First-principles data

Within optB88-vdW, Nb_{Se} in magnesium selenate (MgSeO4) (I-4, tetragonal) (1-in-8 replacement) is found to have a total magnetic moment per cell of 1 μB and a highest spin moment of any atom of 0.202 μB.
Within r2SCAN meta-GGA, a (010)-oriented surface of Ga3In2P2Sb3 (Cm, monoclinic) (4.2 Å thick) is found to have a CBM depth below vacuum of 3.62 eV.
NiNb3 (Pm-3n, cubic) was studied in GGA-PBEsol, where its highest phonon frequency at q = 0 for the cell used in the calculation equals 276.1 cm⁻¹, its Voigt-Reuss-Hill Poisson ratio ν_VRH equals 0.312, its polycrystalline P-wave velocity equals 5.940 km/s, its transverse elastic wave velocity in the polycrystal equals 3.103 km/s and its Debye characteristic temperature from elastic data equals 410.8 K.
Within GGA-PBEsol, a (001)-oriented surface of BeRbF3 (P2_12_12_1, orthorhombic) (18.8 Å thick) is found to have a surface formation energy of 0.14 J m⁻².
Within HISS, a (001)-oriented surface of BiScO4 (P2/c, monoclinic) (10.6 Å thick) is found to have a calculated electronic band gap of 2.90 eV.
A (11-20)-oriented surface of ZnCuIrSr (R3m, rhombohedral) (6.4 Å thick) was studied in optB88-vdW, where its work function φ equals 3.80 eV.
A (11-20)-oriented surface of cobalt metal (Co) (P6/mmm, hexagonal) (9.7 Å thick) was studied in GGA-PBEsol, where its surface formation energy equals 2.60 J m⁻². Experimentally, Co (Fm-3m) has a mean surface energy of 1.95 J/m² (solid at melting point).
Ge_{Al} in aluminum orthovanadate (AlVO4) (F-43m, cubic) (1-in-8 replacement) was studied in HLE16, where its calculated largest energy gap near the Fermi level equals 2.901 eV and its calculated HOMO-LUMO gap equals 0.000 eV.
The (001) surface of Hf2Nb2C3 (C2/m) (16.0 Å film) was studied in HSE06 hybrid DFT, where its calculated electronic band gap equals 0.00 eV.
Within HSEsol, a (100)-oriented surface of Sn2Pt2NbSc (Pmn2_1, orthorhombic) (4.4 Å thick) is found to have a calculated smallest valence-to-conduction band gap at the same k-point of 0.420 eV.
Within r²SCAN+SOC, a (110)-oriented surface of NbTi (P4/mmm, tetragonal) (7.2 Å thick) is found to have a surface formation energy of 2.17 J m⁻².
Al4Co2RhIr (P4/mmm, tetragonal) was studied in MACE-MPA-0 (machine-learned potential), where its formation enthalpy equals -0.80 eV per atom.
Within WC, Ti_{Ta} in AlPt9Ta2 (P4/mmm, tetragonal) (1-in-4 replacement) (remark: doubtful: it includes the strain energy of another functional's geometry) is found to have a substitution energy of -1.29 eV.
Within AM05, a (10-10)-oriented surface of dititanium carbide (Ti2C) (P-3m1, trigonal) (10.5 Å thick) is found to have a surface formation energy of 2.85 J m⁻².
A two-dimensional crystal of Ga2SeS (P2/m, monoclinic) (layer count 2) was studied in MACE-MPA-0+D3(BJ) (machine-learned potential), where its energy of cleavage equals 0.34 J m⁻².
Within SevenNet-l3i5+D3(BJ) (machine-learned potential), HfIn2SiO7 (Cm, monoclinic) is found to have a Voigt–Reuss–Hill shear modulus of 39.62 GPa, a modulus of elasticity (Hill average) of 106.1 GPa, a Voigt-Reuss-Hill Poisson ratio ν_VRH of 0.339, a polycrystalline P-wave velocity of 5.191 km/s, a transverse elastic wave velocity in the polycrystal of 2.561 km/s and a Debye characteristic temperature from elastic data of 357.7 K.
A sheet of In7GaSe5S3 (Pm) (2 layers) was studied in PBEsol+D3(BJ) (remark: doubtful), where its ionization potential equals 5.54 eV.
A slab model of the (110) surface of Rb2TeO2F4 (film thickness ca. 10 Å, Miller–Bravais indices {10-10} in the underlying hexagonal lattice) was studied in HSE06 hybrid DFT, where its calculated smallest valence-to-conduction band gap at the same k-point equals 5.024 eV.
Ga2Nb3C (P4_132, cubic) was studied in r2SCAN meta-GGA, where its a-axis lattice constant equals 7.058 Å, its ρ equals 8.128 g cm⁻³, its mean nearest-neighbour (NN) spacing equals 2.344 Å and its separation of the closest pair of atoms equals 2.208 Å.
Within DFT-LDA, v_{U}⁰ in U3As4 (I-43d, cubic) (28-atom supercell) is found to have a near-Fermi-level density of states (DOS, window half-width ≈ 0.4 eV) of 2.159 states/eV per atom, a degree of spin polarisation around EF of 65.34 %, a total magnetic moment per cell of 17.67 μB and a highest spin moment of any atom of 1.553 μB.
Within HISS, a (001)-oriented surface of Zn5Au6Mg (Immm, orthorhombic) (13.1 Å thick) (remark: doubtful: it includes the strain energy of another functional's geometry) is found to have a surface formation energy of 0.96 J m⁻².
A (010)-oriented surface of Hf5C4N (Immm, orthorhombic) (6.9 Å thick) was studied in optB88-vdW (remark: doubtful: it includes the strain energy of another functional's geometry), where its surface formation energy equals 2.04 J m⁻².
Al2Ga2In2N3AsP2 (P1, triclinic) was studied in r2SCAN meta-GGA, where its ⟨dNN⟩ for In equals 2.291 Å.
Within PET-MAD-S 1.6 (machine-learned potential), a (100)-oriented surface of Ag5Pd2La4 (P2/m, monoclinic) (14.8 Å thick) is found to have a surface formation energy of 0.91 J m⁻².